First-principles data

crystal  system  method  result
clean GaAs(110)  reaction AsH3(g) → AsH2* + H* (dissociative adsorption; AsH2 goes to the Ga atom and H to the Bi atom) at two bonded surface atoms (bare Ga and bare Bi), 1.35 nm² cell  r2SCAN+rVV10  length of the newly formed As-Ga bond in the product 2.43 angstrom; length of the newly formed H-Bi bond in the product 1.85 angstrom
clean GaP(110)  reaction AsH2C(CH3)3(g) → AsHC(CH3)3* + H* (dissociative adsorption; AsHC(CH3)3 goes to the Ga atom and H to the P atom) at two bonded surface atoms (bare Ga and bare P), 1.25 nm² cell  r2SCAN+rVV10  new As-Ga bond length in the product 2.45 angstrom; new H-P bond length in the product 1.42 angstrom